Calculated properties

Crystal  Case  Theory  Remark  Result
low-density non-crystalline InGaZnO<sub>4</sub> (mass density 4.75 g/cm³)  H atom (neighbours Ga at 1.60 Å (which has 3 O), In at 2.33 Å (4 O); nearest O at 2.74 and 2.78 Å) at an O vacancy holding one H (charge 0; as H on metal; the missing O was bonded to 2 In and 1 Ga; nearest metals Ga at 1.8 Å, In at 2.3 Å, Zn at 2.9 Å, In at 3.0 Å and Ga at 3.1 Å)  DFT (r2SCAN)  not checked against measurements; a learned potential made the glass; this form is never the stable one in HSE06  isotropic ¹H hyperfine coupling 8.4 MHz; principal ¹H hyperfine value (smallest in size) 6.4 MHz; principal ¹H hyperfine value (middle in size) 6.8 MHz; principal ¹H hyperfine value (largest in size) 11.9 MHz
amorphous In-Zn oxide (In:Zn = 1:1)  H atom (neighbours Zn at 1.64 Å (which has 3 O), In at 1.91 Å (4 O); nearest O at 2.90 and 2.96 Å) at an O vacancy holding one H (charge 0; as H on metal; the missing O was bonded to 1 In and 2 Zn; nearest metals Zn at 1.6 Å, In at 2.1 Å, Zn at 2.3 Å, In at 2.9 Å and Zn at 3.4 Å)  DFT (r2SCAN)  not checked against measurements; a learned potential made the glass; this form is never the stable one in HSE06  isotropic ¹H hyperfine coupling 44.4 MHz; principal ¹H hyperfine value (smallest in size) 40.9 MHz; principal ¹H hyperfine value (middle in size) 41.2 MHz; principal ¹H hyperfine value (largest in size) 51.0 MHz
amorphous In-Ga-Zn oxide (In:Ga:Zn = 4:1:1)  H atom (neighbours Zn at 1.75 Å (which has 4 O), Ga at 1.80 Å (4 O), In at 2.40 Å (4 O); nearest O at 2.52 and 2.55 Å) at an O vacancy with one H 3.5 Å away (charge 0; as H on metal; the missing O was bonded to 2 In, 1 Ga and 1 Zn; the metals nearest to the vacant site are Zn at 1.9 Å, In at 1.9 Å, Zn at 2.7 Å, In at 2.7 Å and In at 3.5 Å)  LAK on r²SCAN geometries  not checked against measurements; a learned potential made the glass; it may ionize in a larger cell; this form is never the stable one in HSE06  isotropic ¹H hyperfine coupling 31.6 MHz; principal ¹H hyperfine value (smallest in size) 30.0 MHz; principal ¹H hyperfine value (middle in size) 30.2 MHz; principal ¹H hyperfine value (largest in size) 34.6 MHz
non-crystalline Ga<sub>2</sub>O<sub>3</sub>  H that isn't a hydroxyl's at an O vacancy holding one H (charge 0; with one electron trapped on metals)  HSE06 on r²SCAN geometries  not checked against measurements; a learned potential made the glass; such forms are almost never the stable ones; some sites may ionize in a larger cell  isotropic ¹H hyperfine coupling (mean over 33 sites) 60 MHz; isotropic ¹H hyperfine coupling (lowest of 33 sites) -40 MHz; isotropic ¹H hyperfine coupling (highest of 33 sites) 299 MHz; scatter (1σ) of the isotropic ¹H hyperfine coupling (over 33 sites) 77 MHz; isotropic ¹H hyperfine coupling (mean over the 11 sites where it's bonded to 1 Ga) 78 MHz; isotropic ¹H hyperfine coupling (mean over the 19 sites where it's bonded to 2 Ga) 46 MHz
amorphous 4:2:3 indium-gallium-zinc oxide  H atom (neighbours Ga at 1.62 Å (which has 2 O), In at 2.06 Å (5 O); nearest O at 2.36 and 2.48 Å) at an O vacancy with one H 2.8 Å away (charge 0; as H on metal; the missing O was bonded to 2 In and 1 Ga; the metals nearest to the vacant site are Ga at 1.8 Å, Ga at 2.3 Å, In at 2.4 Å, Zn at 2.5 Å and In at 2.9 Å)  LAK on r²SCAN geometries  not checked against measurements; a learned potential made the glass; it may ionize in a larger cell; this form is never the stable one in HSE06  isotropic ¹H hyperfine coupling 143 MHz; principal ¹H hyperfine value (smallest in size) 139 MHz; principal ¹H hyperfine value (middle in size) 141 MHz; principal ¹H hyperfine value (largest in size) 151 MHz